Calculations on Si5S6 (No. 12) with DFT-r2SCAN yield a S-site bond length averaged over the 5 nearest neighbours of 2.537 Å.